Calculated properties

r²SCAN on PBEsol geometries predicts that randomly placed Ru atoms on Cu sites in Cu [Fm-3m] (2.9 per 100 lattice sites) has a DOS at EF of 0.31 states/(eV atom).

B3LYP-D4/C-PCM predicts that the third transition state in the aqueous cleavage of the Si-N bond of Si(OH)2-NH in the ring Si(OH)2NH(SiH2NH)2 (a cluster model of silicon nitride) by F⁻ (3 further explicit waters, etchant at 1 mol/L, associative path; at this point: Si-N breaks and H transfer) has an internuclear distance of the scissile Si–N bond to the leaving group of 2.400 Å and an imag. freq. (abs. value) of 176 cm-1.